According to r2SCAN+rVV10 shifted to the HSE06 gap, Ba1 Na1 Sb1 (P-62m, hexagonal) has a refractive index in the long-wavelength limit of 2.88, a high-frequency dielectric constant of 8.30, an optical constant n at 589 nm of 3.66, a Δn (long-wavelength limit) of 0.022, an optical birefringence at 589 nm of 0.436 and an absorption threshold for vertical transitions at α = 1 μm⁻¹ of 1.44 eV.
At the r2SCAN shifted to the HSE06 gap level, K₄P₄O₈N₄H₄·4H₂O (P2₁/c, monoclinic) shows a refractive index in the long-wavelength limit of 1.54, a high-frequency dielectric constant of 2.36, an optical constant n at 589 nm of 1.55, a Δn (long-wavelength limit) of 0.018, an optical birefringence at 589 nm of 0.018 and a V-number of 73.
At the r2SCAN+rVV10 shifted to the HSE06 gap level, B1 F1 Se1 (Pm, monoclinic) shows a refractive index in the long-wavelength limit of 2.11, a high-frequency dielectric constant of 4.44, an optical constant n at 589 nm of 2.17, a Δn (long-wavelength limit) of 0.368, an optical birefringence at 589 nm of 0.421 and a V-number of 26.
At the r2SCAN shifted to the HSE06 gap level, Ba2Ti3Ru4O18 (P21/c) shows a refractive index in the long-wavelength limit of 2.73, a high-frequency dielectric constant of 7.46, an optical constant n at 589 nm of 3.23, a Δn (long-wavelength limit) of 0.214, an optical birefringence at 589 nm of 0.477 and an absorption threshold for vertical transitions at α = 1 μm⁻¹ of 1.87 eV.
At the r2SCAN+rVV10 shifted to the HSE06 gap level, C₁₇H₁₆HgO₂S₂ (P2₁, monoclinic) shows a refractive index in the long-wavelength limit of 1.97, a high-frequency dielectric constant of 3.87, an optical constant n at 589 nm of 2.09, a Δn (long-wavelength limit) of 0.118, an optical birefringence at 589 nm of 0.117 and a V-number of 7.7.
According to r2SCAN+rVV10 shifted to the HSE06 gap, C₁₆H₁₂F₃NO₃ (P-1, triclinic) has a refractive index in the long-wavelength limit of 1.89, a high-frequency dielectric constant of 3.57, an optical constant n at 589 nm of 2.08, a Δn (long-wavelength limit) of 0.746, an optical birefringence at 589 nm of 1.110 and an absorption threshold for vertical transitions at α = 1 μm⁻¹ of 3.02 eV.
At the r2SCAN shifted to the HSE06 gap level, body-centered tetragonal Li₃BN₂ shows a refractive index in the long-wavelength limit of 1.91, a high-frequency dielectric constant of 3.66, an optical constant n at 589 nm of 1.96, a Δn (long-wavelength limit) of 0.109, an optical birefringence at 589 nm of 0.116 and a V-number of 29.
According to r2SCAN shifted to the HSE06 gap, Gd1 Mo1 N3 (C2/c, monoclinic) has a refractive index in the long-wavelength limit of 2.72, a high-frequency dielectric constant of 7.41, an optical constant n at 589 nm of 2.93, a Δn (long-wavelength limit) of 0.198, an optical birefringence at 589 nm of 0.229 and a V-number of 9.7.
According to r2SCAN+rVV10 shifted to the HSE06 gap, chrysene (C₁₈H₁₂) has a refractive index in the long-wavelength limit of 2.02, a high-frequency dielectric constant of 4.08, an optical constant n at 589 nm of 2.16, a Δn (long-wavelength limit) of 0.692, an optical birefringence at 589 nm of 0.880 and a V-number of 8.5.
In the lab, KGdW2O8 (C2/c) shows a refractive index of 2.02 (at 800 nm). According to r2SCAN shifted to the HSE06 gap, monoclinic KGdW₂O₈ has a refractive index in the long-wavelength limit of 2.09, a high-frequency dielectric constant of 4.37, an optical constant n at 589 nm of 2.15, a Δn (long-wavelength limit) of 0.080, an optical birefringence at 589 nm of 0.085 and a V-number of 27.
According to r2SCAN+rVV10 shifted to the HSE06 gap, LiSrYSe3 (C2/m) has a refractive index in the long-wavelength limit of 2.38, a high-frequency dielectric constant of 5.65, an optical constant n at 589 nm of 2.53, a Δn (long-wavelength limit) of 0.055, an optical birefringence at 589 nm of 0.069 and an absorption threshold for vertical transitions at α = 1 μm⁻¹ of 2.75 eV.
Experimentally, Ge1 Mn2 O4 (high-pressure form, orthorhombic, Pbam) has a refractive index of 2.04 (mean index). At the r2SCAN+U shifted to the HSE06 gap level, Ge1 Mn2 O4 (Pnma, orthorhombic) shows a refractive index in the long-wavelength limit of 1.87, a high-frequency dielectric constant of 3.48, an optical constant n at 589 nm of 1.90, a Δn (long-wavelength limit) of 0.066, an optical birefringence at 589 nm of 0.070 and a V-number of 30.